compound; case; functional; Ce–ligand Wiberg bond order (carboxyl O donor); WBI of the Ce–O(hydroxide) bond; smallest Wiberg bond order among the Ce–OH2 bonds; largest Ce–O(water) Wiberg bond index
aqueous [Ce(C2O4)(OH)(H2O)5]⁺; "square antiprismatic, singlet, ligand bound by 2 carboxyl O; ligand, in any protonation state: oxalate"; ωB97M-V/SMD//B3LYP-D4 with no outer waters; 0.62; 1.29; 0.33; 0.35